* Si(100)-(2×1):F with one F per dimer Si atom, one impact of a neutral 25 eV Xe atom, polar angle 0°, aim 0.1 Å from highest Si, trajectory clearing F at 1.5 Å above the top by 0.59 Å and Si at the top by 0.10 Å, T_slab = 0 K: RPBE on r2SCAN geometries (remark: not checked against measurements; one trajectory, not a mean) net energy change of the relaxed slab plus any departed species at rest, relative to the pristine slab and the free projectile 6.14 eV